DFT results

According to RPBE, NiAl (CsCl structure) Σ3 (111)[1-10] STGB containing Ag substituted for Al (1.76 solute atoms per nm²) (remark: not checked against measurements) has a segregation energy from the same sort of site in bulk NiAl (negative if bound) (most stable site) of -0.35 eV.